DFT results

Sr$_2$VInAl$_2$S$_8$ (No. 111)
functional: r2SCAN
K$_0$: 37 GPa

ScRuCo$_2$C (No. 123)
functional: r2SCAN
K$_0$: 202 GPa

Ba$_2$Au$_5$Ag$_5$ (No. 47)
functional: PBEsol
K$_0$: 86 GPa

MoPtNi$_2$ (No. 139)
functional: PET-OMat-S (machine-learned potential)
K$_0$: 236 GPa

TaNbIn (I4mm)
functional: PBEsol
K$_0$: 151 GPa

Y$_2$FeAl$_2$Ga$_4$ (No. 139)
functional: MACE-MPA-0 (machine-learned potential)
K$_0$: 77 GPa

Pd6Pt2ZnCd3 (I4mm)
functional: PET-OMat-S (machine-learned potential)
K$_0$: 140 GPa

NiPt$_3$Ag$_2$Cu$_2$Al$_8$ (No. 42)
functional: EAM (force field)
K$_0$: 105 GPa

WPt4 (I4/m)
functional: EAM (force field)
K$_0$: 222 GPa

HgZn$_2$S$_2$Te (No. 156)
functional: Stillinger-Weber (force field)
K$_0$: 91 GPa

BaAgHgGa$_3$ (No. 194)
functional: PBEsol
K$_0$: 58 GPa

Ba$_2$SrCaS$_4$ (No. 65)
functional: r2SCAN
K$_0$: 49 GPa

LuCuO$_2$ (No. 166)
functional: MACE-MPA-0 (machine-learned potential)
K$_0$: 130 GPa

MoCo$_2$Al (No. 123)
functional: PET-OMat-S (machine-learned potential)
K$_0$: 207 GPa

SbTeSe (No. 2)
functional: PBEsol
remark: doubtful: the k-mesh, or the interpolation on it, may be too coarse
K$_0$: 23 GPa

PtPdTe4 (C2/m)
functional: PBEsol
K$_0$: 68 GPa

Li$_8$ZnCdN$_4$ (No. 10)
functional: PBEsol
K$_0$: 68 GPa

Pb4STeSe2 (P21/m, No. 11)
functional: PET-OMAD-S (machine-learned potential)
K$_0$: 47 GPa

AgHg$_2$BSe$_4$ (No. 82)
functional: r2SCAN
K$_0$: 61 GPa

HfNb$_2$AlC$_2$ (No. 194)
functional: PET-OMat-S (machine-learned potential)
K$_0$: 184 GPa

V$_4$Ni$_2$P$_3$ (No. 38)
functional: MACE-MPA-0 (machine-learned potential)
K$_0$: 191 GPa

Ta$_3$MnRu$_2$ (No. 123)
functional: PBEsol
K$_0$: 265 GPa

Na$_2$YScSe$_4$ (No. 10)
functional: PBEsol
K$_0$: 44 GPa

TiCoGe (No. 62)
functional: PET-OMat-S (machine-learned potential)
K$_0$: 156 GPa

Mg2SeI2 (P-3m1)
functional: SevenNet-l3i5+D3(BJ) (machine-learned potential)
K$_0$: 21 GPa

Zr2Te3Se (Cm)
functional: r2SCAN
K$_0$: 51 GPa

Yb$_3$AgHg$_2$Ge$_3$ (No. 38)
functional: MACE-MPA-0 (machine-learned potential)
K$_0$: 58 GPa

Fr4NaAg3S4 (C2/m)
functional: PET-MAD-S 1.6+D3(BJ) (machine-learned potential)
K$_0$: 15 GPa

GaAl4N2As3 (R3m)
functional: PET-OMAD-S (machine-learned potential)
K$_0$: 88 GPa

Pb3Hg3SeTe4S (Cm)
functional: PET-OMAD-S (machine-learned potential)
K$_0$: 29 GPa

Sr$_2$Y$_2$Au$_2$SeS$_5$ (No. 6)
functional: PET-OMAD-S (machine-learned potential)
K$_0$: 55 GPa

AuGaTe$_2$ (No. 122)
functional: r2SCAN
K$_0$: 54 GPa